Computed values

compound	case	method	remark	C_Q(¹⁷O) [MHz]
a-InGaZnO4 (low density, 5.24 g/cc)	O atom (bonded to 2 In, 1 Ga and 1 Zn; to 2 In and 1 Ga without the defect; 3.99 Å from the defect) at interstitial H (charge +1; as a hydroxyl; nearest metals Zn at 2.4 Å, In at 2.5 Å, In at 2.7 Å, In at 2.7 Å and Zn at 3.6 Å)	LAK on r²SCAN geometries	such values missed their lab check; a learned potential made the glass	-3.04